Simulation summary

When AuO₂PSr₃ (space group #143) is calculated with DFT (r2SCAN), the enthalpy of formation is -2.0 eV/atom.
When Al₄Co₂Ni (space group #123) is calculated with DFT (r2SCAN), the enthalpy of formation is -0.5 eV/atom.
When IrSe₂ (iridium(IV) selenide) (space group #58) is calculated with r2SCAN+rVV10, the enthalpy of formation is -0.3 eV/atom.
When Sc₂S₃ (discandium trisulfide) (space group #167) is calculated with DFT (r2SCAN), the enthalpy of formation is -2.2 eV/atom. Experiment gives Sc2S3 (Fddd) a formation enthalpy of -1171.5 kJ/mol (298 K).
When Cu2FeAlO5 (space group P-1) is calculated with r2SCAN+U, the enthalpy of formation is -1.7 eV/atom.
We ran DFT (r2SCAN) on Au₂CaMo₄ (space group #166) and found that its enthalpy of formation is -0.2 eV/atom.
When OSe₄SnSr₃ (space group #26) is calculated with DFT (r2SCAN), the enthalpy of formation is -1.9 eV/atom.
We ran DFT (r2SCAN) on Ba₃MoS₆ (space group #1) and found that its enthalpy of formation is -1.7 eV/atom.
When CrFSe₃Zr (space group #12) is calculated with r2SCAN+rVV10, the enthalpy of formation is -1.7 eV/atom.
We ran DFT (r2SCAN) on CoHfV₂ (space group #8) and found that its enthalpy of formation is -0.1 eV/atom.
We ran r2SCAN+rVV10 on C₂N₄Zr (space group #15) and found that its enthalpy of formation is -0.6 eV/atom.
We ran DFT (r2SCAN) on Ga₃O₆Y (space group #194) and found that its enthalpy of formation is -2.2 eV/atom.